Computed values

1. cation-codoped polar orthorhombic HfO$_2$ containing Sc (12.5% of cation sites) and Ta (12.5% of cation sites), stress-free, one quasi-random Hf24Sc4Ta4O64 cell, uniform polarization reversal with oxygen crossing the cation planes, through Pbcm: HSE06 on r²SCAN+rVV10 geometries theoretical band gap (at the transition state) 5.08 eV
2. rutile-based superlattice of TiO$_2$ and HfO$_2$ layered parallel to the (110) plane, 1 and 1 cation planes in turn, stress-free, space group Pm: DD-PBE0 on r²SCAN+rVV10 geometries (remark: not checked against measurements) theoretical band gap 4.04 eV